DFT results

formula & space group & system & theory & result \\
\hline
SnSi₅C₆ & P3m1, #156 & N_C center (site 1 of 6), doped with 4.17% nitrogen & r²SCANh & calculated maximum bandgap in the neighbourhood of the Fermi energy 1.296 eV; calculated electronic gap between occupied and empty levels 0.000 eV \\
ordered Hf₀.₅Zr₀.₅Ge₀.₅Si₀.₅O₄ & I-4, #82 & - & DFT (PBEsol) & volume 10 Å3/atom \\